Computed values

When Sn3GeC4 [Cm] is calculated with DFT (r2SCAN), the average distance d_avg from Ge to the 2 nearest atoms is 2.001 Å and the average distance d_avg from Sn to the 2 nearest atoms is 2.178 Å.

We ran DFT (r2SCAN) on La4Co2Si3Ge [Cm] and found that its average distance d_avg from Ge to the 2 nearest atoms is 2.456 Å and its average distance d_avg from Si to the 2 nearest atoms is 2.402 Å.